HSE06+D3 predicts that W2O3I4 (C2/m) has a net magnetization of 0.0 μB/atom.

r²SCAN predicts that Nb2CrB6 (P6/mmm) has a highest magnetic moment on any atom of 2.36 μ_B, a μ0M of 0.35 T, an absolute DOS spin polarization at EF of 1 % and an energy advantage of parallel spin alignment over the best alternative arrangement of 10 meV per magnetic atom.

HSE06 predicts that Rb2CuSbSe4 (P21/m) has a computed minimum direct band gap of 1.48 eV.

r²SCAN predicts that Mn8Co3Pt5 (Pm-3m) has a volume of 14 Å3/atom.

HSE06 gives BaLu2ZnO5 (Immm) a computed electronic band gap of 4.0 eV.

GGA-PBE predicts that LaMn4B4 (P42/n) has a formation energy of -0.4 eV/atom.

r²SCAN gives Mn2Be4As2Te3 (I-4m2) a D_calc of 5.01 g/cm³, a decomposition energy (negative if stable) of 43 meV/atom and a cohesive energy (E_coh) of 3.49 eV/atom.

r²SCAN predicts that K4Ag5O10 (P2/m) has a computed electronic band gap of 0.0 eV.

r²SCAN predicts that EuCu2 (Imma) has a D_calc of 8.09 g/cm³, a decomposition energy (negative if stable) of 2 meV/atom, a cohesive energy (E_coh) of 3.43 eV/atom and a DOS at the Fermi level of 0.52 per eV per atom.

r²SCAN predicts that NiIr5Si2 (I422) has a highest magnetic moment on any atom of 0.61 μ_B, a μ0M of 0.09 T, an absolute DOS spin polarization at EF of 32 % and an energy advantage of parallel spin alignment over the best alternative arrangement of 17 meV per magnetic atom.

PBEsol+DMFT at 600 K gives Mn5O8 (C2/m) (double counting: following, kelvin: 600) a magnetic-ion contribution to the states at the poorer edge of the DMFT gap (0 if there is no gap or a wide band sets it) of 59 %.

r2SCAN+rVV10 gives triclinic dimagnesium diborate a K0 of 132 GPa.